Simulation summary

DFT-r2SCAN run on GaFeLa (space group C2/m) finished: nearest neighbours (Fe–Fe) = 2.47 Å, nearest neighbours (Fe–Ga) = 2.49 Å, nearest neighbours (La–Fe) = 2.74 Å
DFT-r2SCAN run on NiBaSi2 (space group R-3m) finished: unscreened plasma energy of free electrons = 4.12 eV, least unscreened plasma energy over polarisations = 2.87 eV, lowest plasmon = 12.24 eV, sunlight absorbed by an opaque piece = 55 %, daylight through a 10 nm film = 44 %, width of hyperbolic range = 0.00 eV
DFT-HSE06 run on La2SnTe4 (space group C2/m) finished: calculated least direct gap = 1.49 eV, calculated band gap with spin-orbit coupling = 1.07 eV, calculated least direct gap with spin-orbit coupling = 1.42 eV
DFT-r2SCAN run on Ta2Co2Rh (space group P4/mbm) finished: mean Bader basin volume (Ta) = 13.0 Å³, mean Bader basin volume (Co) = 12.9 Å³, mean Bader basin volume (Rh) = 17.7 Å³
DFT-r2SCAN run on Hf3IrCu2 (space group P-3m1) finished: states at the Fermi level per eV per atom of its element (Hf 5d) = 1.02, states at the Fermi level per eV per atom of its element (Ir 5d) = 0.13, states at the Fermi level per eV per atom of its element (Cu 3d) = 0.20
r2SCAN+rVV10 run on C16H23NO8 (space group P1) finished: energy above hull = 260 meV/atom, cohesive energy = 4.60 eV/atom, density = 1.47 g/cm³
DFT-r2SCAN run on Ag4Ni2La3 (space group C2/m) finished: states at the Fermi level per eV per atom of its element (La 5d) = 1.01, states at the Fermi level per eV per atom of its element (La 4f) = 0.10, states at the Fermi level per eV per atom of its element (Ni 3d) = 0.36, states at the Fermi level per eV per atom of its element (Ag 4d) = 0.038
DFT-r2SCAN run on Au4LaSb (space group F-43m) finished: mean Bader basin volume (La) = 20.8 Å³, mean Bader basin volume (Au) = 20.7 Å³, mean Bader basin volume (Sb) = 27.0 Å³
DFT-r2SCAN run on ZnBe2Zr2 (space group Cmmm) finished: field gradient Vzz (Zr) = -6.62 ×10²¹ V/m², field gradient's asymmetry (Zr) = 0.15, quadrupole coupling size (Zr) = 28.2 MHz, highest NQR line (Zr) = 8.42 MHz, field gradient Vzz (Be) = 0.32 ×10²¹ V/m², field gradient's asymmetry (Be) = 0.77
DFT-HSE06 run on Cs2CdCr4O14·2H2O (space group P-1) finished: calculated least direct gap = 4.20 eV, calculated band gap with spin-orbit coupling = 4.18 eV
DFT-r2SCAN run on Al3Au2Y3 (space group P-62m) finished: interband ε2 (0.5 eV) = 52, interband ε2 (0.75 eV) = 50, interband ε2 (1 eV) = 49, interband ε2 (1.25 eV) = 38, interband ε2 (1.5 eV) = 27, interband ε2 (2 eV) = 15
DFT-r2SCAN run on ZnScY2 (space group Imm2) finished: volume = 25.8 Å³/atom
DFT-r2SCAN run on Cu2PuP2 (space group P-3m1) finished: sizes of spin moments (with spin-orbit coupling, Pu) = 4.21 μB
DFT-r2SCAN run on PtHfSi (space group Pnma) finished: mean Bader basin volume (Hf) = 13.2 Å³, mean Bader basin volume (Pt) = 20.8 Å³, mean Bader basin volume (Si) = 14.0 Å³
DFT-r2SCAN run on CoPS (space group Pbca) finished: electrons per atom (filled shells, Co 3d) = 7.9, band centre from the valence band top (filled shells, Co 3d) = -1.79 eV, electrons per atom (filled shells, P 3p) = 3.4, band centre from the valence band top (filled shells, P 3p) = -3.98 eV, electrons per atom (filled shells, S 3p) = 4.4, band centre from the valence band top (filled shells, S 3p) = -4.41 eV
DFT-r2SCAN run on AlRuCe2 (space group P63cm) finished: magnetisation = 0.12 T, spin polarisation at Fermi level = 32 %
DFT-r2SCAN run on MnIr3 (space group I4/mmm) finished: interband ε2 (3 eV) = 24, interband ε2 (5 eV) = 7.3
DFT-r2SCAN run on Pt5Mg2Li (space group I4/mmm) finished: mean Bader charge (Li) = 0.86 e, mean Bader charge (Mg) = 1.64 e, mean Bader charge (Pt) = -0.83 e
DFT-r2SCAN run on AuPt2La2 (space group P4/mbm) finished: plasma frequency = 3.64 eV, rms Fermi velocity = 4.20 ×10⁵ m/s, resistivity times mean free path = 17.3 ×10⁻¹⁶ Ω m², lowest plasma frequency = 3.56 eV, highest plasma frequency = 3.80 eV, resistivity times mean free path along best axis = 15.4 ×10⁻¹⁶ Ω m²
r2SCAN+rVV10 run on PuTb3Cs3S8 (space group R-3m) finished: volume = 30.6 Å³/atom
DFT-r2SCAN run on Ga4Ag2La3 (space group C2/m) finished: unscreened plasma energy of free electrons = 2.52 eV, least unscreened plasma energy over polarisations = 2.31 eV, lowest plasmon = 12.37 eV, plasmonic quality −ε1/ε2 at 633 nm = 0.14, sunlight absorbed by an opaque piece = 44 %, daylight through a 10 nm film = 25 %
r2SCAN+rVV10 run on Au2AgSiTe4 (space group I-42m) finished: electrons per atom (filled shells, Ag 4d) = 9.9, band centre from the Fermi level (filled shells, Ag 4d) = -4.24 eV, electrons per atom (filled shells, Au 5d) = 9.7, band centre from the Fermi level (filled shells, Au 5d) = -4.09 eV, electrons per atom (filled shells, Si 3p) = 2.5, electrons per atom (filled shells, Te 5s) = 1.8
DFT-r2SCAN run on PtMn2Ge (space group P4/mmm) finished: mean Bader charge (Mn) = 0.78 e, mean Bader charge (Pt) = -1.27 e, mean Bader charge (Ge) = -0.29 e
r2SCAN shifted to the HSE06 gap run on SrTlIO6 (space group P312) finished: refractive index at 589 nm (across c) = 1.95, refractive index at 589 nm (along c) = 1.85